With r2SCAN (VASP, cutoff ev: 450, mesh ang: 32), we obtain for Co Σ11(113) with H_i at GB site 1 a GB segregation energy E_seg per defect of -0.11 eV.
Calculations on the Si-doped Co Σ27(115) grain boundary (compact substitutional site) with r2SCAN (VASP, cutoff ev: 450, mesh ang: 32) yield a GB segregation energy E_seg per defect of -0.27 eV.
With r2SCAN (our DFT code, on a learned potential's structure, mesh ang: 45), we obtain for a Σ17(530) grain boundary in Cu with C at interstitial site 1 a GB segregation energy E_seg per defect of -0.64 eV and a γ_GB of 0.66 J/m².
Calculations on the Ru(11-24) GB with N_i at site 2 with DFT (r2SCAN) yield a GB segregation energy E_seg per defect of -1.44 eV and an excess volume ΔV/A of 0.496 Å.
Calculations on a Σ11(332) grain boundary in Rh, second form, with C in hole 1 and S for its roomy atom and C for its tight atom with r2SCAN (our DFT code, on a learned potential's structure, mesh ang: 32) yield a GB segregation energy E_seg per defect of -0.41 eV and a γ_GB of 0.88 J/m².
Calculations on the Ru(11-21) GB with S_i at site 1 with HSE06 (our DFT code, on a learned potential's structure, coarse mesh) yield a GB segregation energy E_seg per defect of -1.17 eV and a γ_GB of 0.23 J/m².
With HSE06 (our DFT code, on a learned potential's structure, mesh ang: 24), we obtain for a Σ3(112) W grain boundary co-doped with H at interstitial position 3 and Si on the small-volume W site a GB segregation energy E_seg per defect of -0.0400 eV.
Calculations on a Σ9(114) grain boundary in W (structure 2) with Cl at both interstitial site 2 and the spacious substitutional site with DFT (r2SCAN) yield a GB segregation energy E_seg per defect of -2.87 eV, a γ_GB of 0.9 J/m², an excess volume ΔV/A of 1.02 Å and a specific resistance AR of 1.650 fΩ m².
Calculations on the Cu Σ9(221) GB with S substituted at the compressed site with LDA (VASP, on a learned potential's structure, mesh ang: 48) yield a GB segregation energy E_seg per defect of -0.55 eV.
With DFT (r2SCAN), we obtain for a Cu Σ3(112) grain boundary with a vacancy at the loose site (2-fold supercell) a GB segregation energy E_seg per defect of -0.141 eV, a γ_GB of 1.208 J/m² and an excess volume ΔV/A of 0.432 Å.
With PET-MAD (a learned potential), we obtain for the 2-fold supercell of a Σ3(111) tungsten grain boundary containing a monovacancy at the most compressed site a GB segregation energy E_seg per defect of -2.33 eV and an excess volume ΔV/A of 0.352 Å.
With r2SCAN (our DFT code, on a learned potential's structure, mesh ang: 32), we obtain for a Σ9(221) grain boundary in Mo, second form, with its roomy atom taken out a GB segregation energy E_seg per defect of -3.17 eV and a γ_GB of 2.279 J/m².
Calculations on a Σ19(331) grain boundary in Cu, second form, with O in hole 1 with LDA (VASP, on a learned potential's structure, mesh ang: 32) yield a GB segregation energy E_seg per defect of -1.01 eV and a γ_GB of 0.67 J/m².
With HSE06 (our DFT code, on a learned potential's structure, coarse mesh), we obtain for a Σ5(310) molybdenum grain boundary with carbon segregated to both interstitial site 1 and the compressed substitutional site, and oxygen to interstitial site 2 a GB segregation energy E_seg per defect of -2.07 eV.
Calculations on a Σ7(123) grain boundary in Mo, second form, with C in hole 1 and C for its tight atom with HSE06 (VASP, on a learned potential's structure, coarse mesh) yield a GB segregation energy E_seg per defect of -2.00 eV.
With r2SCAN (VASP, on a learned potential's structure, cutoff ev: 450, mesh ang: 32, semicore: True), we obtain for the W Σ9(114) grain boundary with O at interstitial site 1 (2× supercell) a GB segregation energy E_seg per defect of -2.60 eV and a γ_GB of 1.67 J/m².